At the PBEsol level, ZrTiSi2 (Pmc21) (-2.4% biaxial strain in the (001) plane) shows an a of 3.612 angstrom, a b-axis lattice constant of 5.015 angstrom, a cell length c of 6.890 angstrom, a volumetric mass density of 5.196 g cm⁻³, an average nearest-neighbor distance of 2.492 angstrom and a minimum first-shell distance around Si of 2.383 angstrom. At the PBE level, Rb4Si2GeCS2 (Cm) shows an a of 14.44 angstrom, a b-axis lattice constant of 5.956 angstrom, a cell length c of 7.415 angstrom, a volumetric mass density of 3.126 g cm⁻³, an average nearest-neighbor distance of 2.561 angstrom and an angle β between the conventional lattice vectors a and c of 114.3 °.